First-principles data

compound & symmetry & case & functional & remark & result & expt. \\
\hline
galena (lead sulphide) & - & (001) slab, 14.6 Å thin film & HSE06@PBE & - & calculated direct gap E$_g$,dir 1.020 eV & bulk PbS (rocksalt, Fm-3m): smallest direct gap 0.41 eV (300 K) \\
As1 In4 N3 & P$\bar{4}$3m, #215 & - & PET-MAD-S 1.6 (machine-learned potential) & - & E$_{mix}$ (ref. InN and InAs, both F$\bar{4}$3m) 168.3 meV atom⁻¹ & - \\
Ge1 N2 O1 Si1 & P2$_1$, #4 & (001) slab, 9.6 Å thin film & revPBE & doubtful: it includes the strain energy of another functional's geometry & surface energy per unit area 1.4 J/m^2 & - \\
Cd1 K1 Sb1 & P4/nmm, #129 & (100) slab, 11.9 Å thin film & RPBE & - & electron affinity χ 2.8 eV & - \\